First-principles data

## ordered In0.5Al0.5N (space group P3m1), S-for-N substitution (SN) (next to 4 In), 25% S
r2SCAN results
net spin magnetization integrated over the cell: 0.904 μ_B
max. atomic spin moment ms: 0.196 μ_B

## ordered ZrGe0.5Si0.5O4 (space group Imm2)
LDA results
ΔHf: -3.0 eV per atom

## HfO2 (space group P42/nmc), (100) surface, 3.5 Å film
revPBE results
calculated minimum direct band gap: 4.165 eV
observed: bulk HfO2 (phase not stated): smallest direct gap = 5.9 eV

## Si2CGe (space group P3m1)
LDA results
volume: 15 Å^3/atom